DFT results

formula; symmetry; case; method; remark; result
CdMnSSe; Pmm2; on the lattice of CdZnSSe; DFT (r2SCAN); -; net moment 1.25 μB per atom
trigonal LaZrSbO6; P312, No. 149; -; TASK; doubtful; hole mass (harmonic mean over directions) 1.879 m_e